(010) HfSnO₄ surface (P2₁/c), 7.2 Å film / r2SCAN / surface energy: 1.54 J/m²
(110) chalcopyrite lithium indium selenide surface, 4.2 Å film / MACE-MPA-0 (machine-learned potential) / surface energy: 0.27 J/m²